First-principles data

When Cr4BC [I422] (-0.8% biaxial strain in the (001) plane) is calculated with LDA (VWN), the electronic DOS in a window of about ±0.2 eV centered on the Fermi energy is 0.865 states/eV per atom.

When HfTiAu2 [C2/m] (+3.6% uniaxial strain along [100], other dimensions held) is calculated with HSE06, the electronic DOS in a window of about ±0.2 eV centered on the Fermi energy is 0.334 states/eV per atom, the spin polarisation near the Fermi level is -2.49 % and the highest spin moment of any atom is 1.325 Bohr magnetons.

When LuZnSn2 [P4/nmm] is calculated with PBEsol, the electronic DOS in a window of about ±0.2 eV centered on the Fermi energy is 0.411 states/eV per atom, the VRH shear modulus G is 34.40 GPa, the E_VRH is 89.02 GPa, the c11 is 114.0 GPa, the c12 is 61.21 GPa and the c13 is 48.62 GPa.

We ran r²SCAN on PdPt₂CoGe₂ [P6̄m2, hexagonal] and found that its electronic DOS in a window of about ±0.2 eV centered on the Fermi energy is 0.534 states/eV per atom.

When Hf₅C₄O [R3̄m, rhombohedral] is calculated with r²SCAN, the electronic DOS in a window of about ±0.2 eV centered on the Fermi energy is 0.267 states/eV per atom, the VRH shear modulus G is 166.3 GPa, the E_VRH is 402.9 GPa, the c11 is 477.9 GPa, the c12 is 108.1 GPa and the c13 is 123.3 GPa.

We ran PBEsol on PrVOSe₂ [C2/m, monoclinic] (under biaxial strain of -1.5% in the (001) plane) and found that its electronic DOS in a window of about ±0.2 eV centered on the Fermi energy is 1.757 states/eV per atom, its spin polarisation near the Fermi level is 97.31 %, its highest spin moment of any atom is 1.890 Bohr magnetons, its ΔE vs. the undeformed cell is 5.257 meV/atom and its mean in-plane normal stress in the tension-positive convention is -3.093 GPa.

We ran LDA on In₃GaNAs₃ [R3m, rhombohedral] (external pressure of 4 GPa) and found that its electronic DOS in a window of about ±0.2 eV centered on the Fermi energy is 0.128 states/eV per atom.

We ran optB88-vdW on AgPbSBr [P4/nmm, tetragonal] and found that its electronic DOS in a window of about ±0.2 eV centered on the Fermi energy is 0.162 states/eV per atom.

We ran HSE06 on Ba₂Cd₄InSi₃ [P4̄m2, tetragonal] (in the Ba₂Ag₄InSi₃ lattice) and found that its electronic DOS in a window of about ±0.2 eV centered on the Fermi energy is 0.243 states/eV per atom.

We ran PBEsol on Cu₅Ag₄ [I4/m, tetragonal] and found that its electronic DOS in a window of about ±0.2 eV centered on the Fermi energy is 0.319 states/eV per atom.

We ran PBEsol on Ti₆In₂N [P3̄m1, trigonal] (external pressure of 3 GPa) and found that its electronic DOS in a window of about ±0.2 eV centered on the Fermi energy is 1.184 states/eV per atom.

When Hf4AlC2As [P-6m2] (on the lattice of Hf4InC2As) is calculated with r²SCAN, the electronic DOS in a window of about ±0.2 eV centered on the Fermi energy is 0.394 states/eV per atom.